{"compound": "thermal ALD of Rh on Rh(111) from Rh(MeCp)(chd), then HI, then H2", "system": "doses: 10 Pa for 2 s then 100 Pa for 10 s then 100 Pa for 10 s, with 5 s purges, chd: 1,3-cyclohexadiene", "method": "a mean-field microkinetic model on optB88-vdW//rev-vdW-DF2 (worse than guessing on published processes)", "remark": "this model missed its lab check; the model has no sink for the precursor's carbon, so any that stays limits growth; no growth of Rh, with solid C favoured; that may be false, as this functional puts deposition too far uphill", "net growth per cycle of rhodium at a deposition temperature of 100 °C [atoms/nm²]": 0.00, "net growth per cycle of rhodium at a deposition temperature of 200 °C [atoms/nm²]": 0.00, "net growth per cycle of rhodium at a deposition temperature of 300 °C [atoms/nm²]": 0.14}
{"compound": "C2H2 adsorbed on the Ru(0001)(2×2)-O surface with O in hcp hollows at 1/4 ML", "system": "adsorbed as the whole molecule, 0.99 per square nanometre", "method": "vdW-DF2", "d_min(C_ads-Ru_surf) [Å]": 2.09}
{"compound": "dissociation step *CCHCHCHCCC → *CCHCHCHC + *C2 on the (110) facet of NiAl terminated by both Al and Ni", "method": "rev-vdW-DF2", "remark": "not checked against measurements", "reaction energy E_rxn, non-interacting separate adsorbates [eV]": -0.13}
{"compound": "anatase TiO2 with 1 Ta for Ti and 1 N for O in 8 formula units", "system": "lowest arrangement found, stress-free, space group Cm, the ideal anatase cell's axes a ≤ b", "method": "r2SCAN+rVV10", "remark": "not checked against measurements", "a-axis lattice constant [Å]": 3.779, "cell parameter along the b axis [Å]": 3.815, "lattice parameter c [Å]": 9.612, "cell volume per formula unit [Å3]": 34.64}